Simulation summary

crystal & symmetry & theory & result \\
\hline
intermetallic TiV$_{6}$Sn$_{6}$ & P6/mmm & DFT-r2SCAN & 5p-projected electron count per Sn site in the occupied bands 2.9; normalized first moment of the occupied Sn 5p projected density of states about E$_{F}$ -3.22 eV \\
Ba2CoN2 & I4/mmm & DFT-r2SCAN & 5p-projected electron count per Ba site in the occupied bands 6.0; normalized first moment of the occupied Ba 5p projected density of states about the VBM -12.32 eV; 3d-projected electron count per Co site in the occupied bands 7.3; normalized first moment of the occupied Co 3d projected density of states about the VBM -2.78 eV; 2p-projected electron count per N site in the occupied bands 4.6; normalized first moment of the occupied N 2p projected density of states about the VBM -1.52 eV \\
americium vanadium oxide AmVO$_{4}$ & Fddd & DFT-r2SCAN & 2p-projected electron count per O site in the occupied bands 4.7; normalized first moment of the occupied O 2p projected density of states about the VBM -4.00 eV \\
Cs2Mn3PuF12 & C2/m & r2SCAN+U & 5f-projected electron count per Pu site in the occupied bands 4.9 \\
barium tin antimonide Ba$_{5}$Sn$_{2}$Sb & I4/mcm & DFT-r2SCAN & 5p-projected electron count per Ba site in the occupied bands 6.0; normalized first moment of the occupied Ba 5p projected density of states about the VBM -14.30 eV; 5s-projected electron count per Sn site in the occupied bands 1.7; normalized first moment of the occupied Sn 5s projected density of states about the VBM -6.65 eV; 5p-projected electron count per Sn site in the occupied bands 4.0; normalized first moment of the occupied Sn 5p projected density of states about the VBM -1.25 eV \\
Mo2SbO8 & C2/m & r2SCAN+U+rVV10 & 4d-projected electron count per Mo site in the occupied bands 3.4; normalized first moment of the occupied Mo 4d projected density of states about the VBM -6.10 eV; 5s-projected electron count per Sb site in the occupied bands 0.6; normalized first moment of the occupied Sb 5s projected density of states about the VBM -10.69 eV; 5p-projected electron count per Sb site in the occupied bands 1.0; normalized first moment of the occupied Sb 5p projected density of states about the VBM -7.55 eV \\
C$_{13}$H$_{9}$N$_{4}$S$_{3}$ & P$\bar{1}$ & r2SCAN+rVV10 & 1s-projected electron count per H site in the occupied bands 0.7 \\
bismuth uranium oxide BiU$_{2}$O$_{2}$ & I4/mmm & DFT-r2SCAN & 6s-projected electron count per Bi site in the occupied bands 1.6; normalized first moment of the occupied Bi 6s projected density of states about E$_{F}$ -10.79 eV; 6p-projected electron count per Bi site in the occupied bands 3.5; normalized first moment of the occupied Bi 6p projected density of states about E$_{F}$ -2.25 eV; 6d-projected electron count per U site in the occupied bands 1.7; normalized first moment of the occupied U 6d projected density of states about E$_{F}$ -4.64 eV \\